Simulation summary

Within DFT-PBEsol, spinel ZnNi₂O₄ is found to have an electronic DOS in a window of about ±0.4 eV centered on the Fermi energy of 0.533 states/eV per atom, a degree of spin polarisation around EF of 83.11 % and a max. atomic spin moment ms of 0.769 Bohr magnetons.
TiRuO4 in P21/c (at 5 GPa) was studied in DFT-PBEsol, where its electronic DOS in a window of about ±0.4 eV centered on the Fermi energy equals 0.640 states/eV per atom, its degree of spin polarisation around EF equals -11.78 % and its max. atomic spin moment ms equals 0.299 Bohr magnetons.
MnPdGe in P6̄2m, #189 (magnetic moments reversed on every other (0001) plane) was studied in DFT-PBE, where its electronic DOS in a window of about ±0.4 eV centered on the Fermi energy equals 0.513 states/eV per atom, its max. atomic spin moment ms equals 3.535 Bohr magnetons and its energy referenced to the solution from a ferromagnetic initial guess equals 67.20 meV per Mn atom.
Within DFT-PBEsol, In₂Al₄As₄BiP in P3m1, #156 (1.5 GPa) is found to have an electronic DOS in a window of about ±0.4 eV centered on the Fermi energy of 0.160 states/eV per atom.